Calculated properties

* As1 In2 N1 (P-4m2, #115): PBEsol stiffness matrix element C13 69.68 GPa, stiffness matrix element C33 104.5 GPa, stiffness matrix element C44 33.88 GPa, Poisson's ratio from the Hill-averaged bulk and shear moduli 0.357, theoretical Vickers hardness (Hv, empirical model) 3.947 GPa, longitudinal sound velocity vl (polycrystalline) 4.339 km s⁻¹
* S1 Se1 Zr1 (P3m1, #156): rev-vdW-DF2 stiffness matrix element C13 8.79 GPa, stiffness matrix element C33 40.05 GPa, stiffness matrix element C44 11.58 GPa, Poisson's ratio from the Hill-averaged bulk and shear moduli 0.217